Calculated properties

Formula & Functional & Remark & Result \\
\hline
1T-TiS₂ monolayer, free-standing, with one top-side S point vacancy and one Cs atom & RPBE on r2SCAN+rVV10 geometries & the same calculation in r2SCAN+rVV10 missed its lab check & binding energy (at its deepest site, against the free atom, positive if bound) 2.90 eV; energy relative to the free atom (at the transition state for passing through) 3.08 eV; energy relative to an adatom on the pristine sheet (at its deepest site) 0.12 eV; energy relative to an adatom on the pristine sheet (at the transition state for passing through) 6.10 eV \\
Mg_S in free-standing monolayer 2H-WS₂ & r2SCAN+rVV10 & such values missed their lab check & transition level above valence band (0/-1) 1.77 eV; transition level below conduction band (0/-1) 0.20 eV; transition level relative to the vacuum level (0/-1) -4.18 eV \\